## Heusler TiRu2Ga
HSE results
DOS within ~0.2 eV of EF: 0.648 states/eV per atom
Fermi velocity averaged over the Fermi surface: 4.112 10⁵ m/s

## Pt8Zr [I4/mmm]
r²SCAN results
DOS within ~0.2 eV of EF: 0.889 states/eV per atom

## tetragonal AgPt [P4/mmm, tetragonal]
GGA-PBEsol results
DOS within ~0.2 eV of EF: 0.701 states/eV per atom

## RhPdNi2Ga2 [P4mm]
LDA results
DOS within ~0.2 eV of EF: 0.748 states/eV per atom

## tetragonal Ni2CuSb [P4/mmm, tetragonal]
WC results
DOS within ~0.2 eV of EF: 0.767 states/eV per atom
Fermi velocity averaged over the Fermi surface: 3.853 10⁵ m/s

## tetragonal LaFeSi3 [I4mm, tetragonal], -4.5% uniaxial strain along [110], other dimensions held
HSE results
DOS within ~0.2 eV of EF: 0.309 states/eV per atom

## tetragonal MgZr3N4 [I4/mmm, tetragonal]
r²SCAN results
DOS within ~0.2 eV of EF: 0.216 states/eV per atom

## tetragonal Mn2PtPdNi2 [P4/mmm, tetragonal], at 2 GPa
MGGAC results
DOS within ~0.2 eV of EF: 0.492 states/eV per atom
electron spin polarization in an energy window around EF: -39.14 %
maximum local spin moment: 3.908 μB

## tetragonal CoAuSn [I4/mmm, tetragonal], at 3 GPa
GGA-PBEsol results
DOS within ~0.2 eV of EF: 0.816 states/eV per atom

## TaWN2 [P-6m2], -2.4% biaxial strain in the (0001) plane
LDA (VWN) results
DOS within ~0.2 eV of EF: 0.373 states/eV per atom
Fermi velocity averaged over the Fermi surface: 6.147 10⁵ m/s

## cubic PdAl2 [Fm-3m, cubic]
LDA results
DOS within ~0.2 eV of EF: 0.380 states/eV per atom
Fermi velocity averaged over the Fermi surface: 10.63 10⁵ m/s
modulus of rigidity (Hill average): 38.75 GPa
polycrystalline Young's modulus (Hill): 105.5 GPa
single-crystal elastic constant C11: 170.5 GPa
single-crystal elastic constant C12: 103.9 GPa

## tetragonal BaMgAl3 [I-4m2, tetragonal]
MN12-L results
DOS within ~0.2 eV of EF: 0.353 states/eV per atom